bare Cu(111), surface Cu atom (bonded to 9 Cu, and to C and Co of the adsorbate; 0.1 Å above the adsorbate-free surface's top heavy atom; one of 2 alike) beside the adsorbed product of the step CCTBA → CO* + C11H10Co2O5* (CCTBA dissociates at its Co-C bond), coverage 1.14 per nm²; r2SCAN ΔSCF on r2SCAN+rVV10 geometries (remark: its lab check passed, but had no case like this; the product may have lower forms); core-level Cu 2p3/2 binding energy (from the Fermi level, calibrated to one measured line) 932.83 eV; core-level Cu 2p3/2 binding-energy shift (relative to the substrate's own line) 0.03 eV; initial-state part of the Cu 2p3/2 shift (relative to the substrate's own line) 0.05 eV; final-state (screening) part of the Cu 2p3/2 shift (relative to the substrate's own line) -0.02 eV
beta-Si3N4 (space group P63/m), Rh on Si's site, charge -1, spin 1, about C1 symmetry, nucleus: Si with 4 N at 1.66 to 1.75 Å, 3.11 Å from the atom with the most spin; DD-PBE0 on HSE06 geometries (remark: the isotropic part lacks core polarization); isotropic ²⁹Si hyperfine coupling a -6.30 MHz; axial ²⁹Si hyperfine coupling b (A∥ = a + 2b) 0.59 MHz
interstitial H near the interface of Si3N4 on Si(111), 0.1 Å into the amorphous Si3N4 from interface 2, bonded to 1 N at charge +1, bonded to 1 Si at charge -1; DFT (r2SCAN) (remark: one site in one model; shallow levels aren't counted); stable charge with the Fermi level at the VBM of Si 1 e; stable charge with the Fermi level at the CBM of Si -1 e
gas-phase dissociation MoO2(NH2)(iPr-amd)⁺ → MoO2(NH2) + iPr-amd⁺ (rearranged), iPr-amd: N,N'-diisopropylacetamidinato; ωB97M-V//ωB97X-D3(BJ) (remark: not checked against measurements); dissociation energy at 0 K 1.57 eV
indium zinc oxide (amorphous, 1 In per 5 Zn), O atom (bonded to 2 In and 2 Zn; 3.27 Å from the defect) at an O vacancy holding one H (charge +1; as H on metal; the missing O was bonded to 1 In and 3 Zn; nearest metals Zn at 2.0 Å, Zn at 2.2 Å, In at 2.6 Å, Zn at 2.7 Å and Zn at 3.2 Å); DFT (r2SCAN) (remark: not checked against measurements; a learned potential made the glass; without the cell's charged background, about 0.2 eV higher per unit of positive charge; with the core hole its sign may differ); initial-state O 1s binding-energy shift (relative to its element's mean in the defect-free film) 0.06 eV; initial-state O 1s binding-energy shift (relative to the same atom without the defect) 0.29 eV
amorphous InGaZnO4 with 6.9 OH per nm², band of the bend of OH bonded to Ga (one mode per cell) at the reacting site before the step O-SnMe3* + H2O → O-SnMe2(OH)* + CH4 (earlier: SnMe4 binds at O-H and loses Me as CH4), 1.2 nm² cell; rev-vdW-DF2 (remark: not checked against measurements; one small patch, and a learned potential made the glass); infrared intensity (per cell, field normal to the surface) 12 km/mol
OsAl (space group Pm3̄m), V_Os–Ar complex, Ar next to 8 Al and 6 Os; r2SCAN+rVV10 on rescaled r2SCAN geometries (remark: not checked against measurements; the small cell strains the interstitial, raising its energy); binding energy of interstitial Ar to the vacancy (positive if they attract, without zero-point energy) 6.66 eV; binding energy of interstitial Ar to the vacancy (positive if they attract, with zero-point energy from r2SCAN) 6.68 eV
TiO2 (space group I41/amd), anatase structure, in shear on (010) along [100], other stresses relaxed; DFT-PBEsol; true shear stress (at 1.4% shear strain) 0.85 GPa; true shear stress (at 3.5% shear strain) 2.12 GPa; true shear stress (at 7% shear strain) 4.25 GPa; true shear stress (at 10.5% shear strain) 6.39 GPa; true shear stress (at 14% shear strain) 8.53 GPa
W migration along the hcp Ru (101̄2)[12̄10] symmetric tilt GB; RPBE (remark: the same calculation in r2SCAN missed its lab check); migration barrier of the pair of substitutional W and a vacancy on Ru sites (along [1-210]) 2.09 eV; migration barrier of the pair of substitutional W and a vacancy on Ru sites (along [10-1-1]) 2.39 eV
bare h-La₂O₃(0001), C atom (bonded to N and 2 C, and to La of the surface) of intact adsorbed aniline, coverage 0.83 per nm²; r2SCAN on r2SCAN+rVV10 geometries; Bader charge of C (ground state) 0.37 e
transfer of one iodine atom from SiH₂I₂* to the surface, leaving SiH₂I*, on CoSi(100) (Co/Si-terminated, 3.4 preadsorbed CH₂CHCH₂/nm²), 1.17 nm² cell; rev-vdW-DF2 (remark: the barrier may be too high, as the path starts above the reactants' lowest state; the layer rearranges into a higher form than its reference, and a lower one may exist); Si-I distance in the transition state (breaking bond) 3.27 Å; magnitude of the transition state's imaginary frequency (rigid slab) 46 cm-1; net Bader charge on the adsorbate in the transition state -0.30 e; zero-point correction to the forward barrier 0.00 eV
indium zinc oxide (amorphous, 2 In per 1 Zn), O atom (bonded to 3 In and 1 Zn; 3.82 Å from the defect) at an O vacancy with one H 2.8 Å away (charge -1; as H on metal; the missing O was bonded to 3 In; the metals nearest to the vacant site are In at 1.4 Å, Zn at 2.0 Å, Zn at 2.4 Å, In at 2.5 Å and Zn at 3.2 Å); HSE06 on r2SCAN geometries (remark: such values missed their lab check; a learned potential made the glass; the structure isn't a minimum in HSE06; it may ionize in a larger cell; metals trap two of the electrons, and in HSE06 such forms are almost never as stable as charge +1); quadrupole coupling C_Q of ¹⁷O 1.47 MHz
polar o-HfO₂ co-doped on the cation sublattice with Al (6.25%) and Nb (6.25%), clamped to the polar phase's (001) plane at -2% biaxial strain, in its own lowest orientation, one quasi-random Hf28Al2Nb2O64 cell; DFT-PBEsol (remark: not checked against measurements); shortest edge of the pseudocubic cell 4.881 Å; middle edge of the pseudocubic cell 5.126 Å; longest edge of the pseudocubic cell 5.242 Å
MoP (space group P6̄m2), tungsten incorporated on the molybdenum sublattice; PBEsol on r2SCAN geometries (remark: not checked against measurements); solution energy (against bulk W and bulk Mo) 0.50 eV
HfZrO₄ (space group Pc), interstitial hydrogen adjacent to lanthanum incorporated on the zirconium sublattice, polar orthorhombic phase, Hf and Zr in alternate (001) planes, charge -1, spin 1/2, about C1 symmetry, nucleus: Zr with 7 O at 2.08 to 2.21 Å, 3.29 Å from the atom with the most spin; DD-PBE0 on HSE06 geometries (remark: this charge is never the stable one); net spin on the atom (in its Voronoi cell) 0.119 electrons
monoclinic ZrO2 (space group P21/c), Ge on Zr's site next to interstitial F, charge 0, spin 1/2, about C1 symmetry, nucleus: Zr with 7 O at 2.08 to 2.36 Å and 1 F at 2.15 Å, 2.21 Å from the atom with the most spin; hybrid DFT (HSE06) (remark: a lower, rearranged state exists; the isotropic part lacks core polarization); axial ⁹¹Zr hyperfine coupling b (A∥ = a + 2b) 0.77 MHz
indium gallium oxide (amorphous, 3 In per 1 Ga), O atom (bonded to 2 In and 1 Ga; 3.73 Å from the defect) at an O vacancy (charge 0; the missing O was bonded to 4 In; nearest metals In at 1.8 Å, In at 2.0 Å, In at 2.4 Å, In at 2.6 Å and In at 3.3 Å); DFT (r2SCAN) (remark: not checked against measurements; a learned potential made the glass; it may ionize in a larger cell; with the core hole its sign may differ); initial-state O 1s binding-energy shift (relative to its element's mean in the defect-free film) -0.32 eV; initial-state O 1s binding-energy shift (relative to the same atom without the defect) -0.11 eV
zinc-blende GaAs (space group F-43m), Ga on As's site next to interstitial Li, in its lowest form at each charge; DFT (r2SCAN) (remark: the spin is unsure; one charge would lose its carrier to a band); transition level above valence band (+1/0) -0.04 eV; pressure coefficient of the transition level's height above the valence band (+1/0) -10 meV/GPa; pressure coefficient of the transition level's depth below the conduction band (+1/0) 121 meV/GPa
fluorine-passivated Si(100)-2×1 surface with a single F on every dimer atom, surface F atom (bonded to Si, and to Al of the adsorbate; 0.1 Å above the adsorbate-free surface's top heavy atom) beside intact adsorbed AlMe2Cl, coverage 0.85 per nm²; r2SCAN ΔSCF on r2SCAN+rVV10 geometries (remark: its lab check passed, but had no case like this; at best metastable, as a reacted form is lower); core-level F 1s binding energy (from the vacuum level of the adsorbate-free surface, calibrated to one measured line) 693.06 eV
Cu₃Al (space group Pmmn), free-standing (100) slab, 0.42 nm thick,, with the a axis shorter than b, 2 atomic layers; PBEsol on rescaled r2SCAN geometries (remark: not checked against measurements); excess energy over the bulk crystal (0 K) 0.539 eV/atom; excess energy per nominal surface area (0 K) 1.51 J/m²
clean (111) surface of rhodium, gain peak (mostly the C-H stretch of CH3 bonded to two Rh; the lower in wavenumber of 2 such) in the infrared difference spectrum (after less before, reacting groups only, field normal to the surface, 20 cm-1 line width) of the step AlMe3 → AlMe2* + Me*, 1.0 nm² cell; r2SCAN+rVV10 (remark: such values missed their lab check in r2SCAN+rVV10; the product may have lower forms); harmonic wavenumber 2281 cm-1
gas-phase dissociation RhCp(vtms)(CO) → RhCp(vtms) + CO, vtms: vinyltrimethylsilane; B2GP-PLYP-D3(BJ)//ωB97X-D3(BJ) (remark: not checked against measurements); bond dissociation energy at 0 K 1.92 eV
pristine NiAl(110), ordered monolayer of the sulfonic acid C8H18O3S (R-SO3H → RSO3* + ½ H2, R = octyl), 4.33 molecules per nm², 1 per cell; optB88-vdW on rev-vdW-DF2 geometries (remark: not checked against measurements); reaction energy per molecule (from the uncoated surface and the gas, negative if favourable) -2.88 eV
bare Mo(110), band of the umbrella of CH3 bonded to Si (one mode per cell) at the reacting site after the step SiMe3(NMe2) → SiMe3* + NMe2*, 1.1 nm² cell; DFT-PBEsol (remark: not checked against measurements; the product may have lower forms); infrared intensity (per cell, field normal to the surface) 1.8 km/mol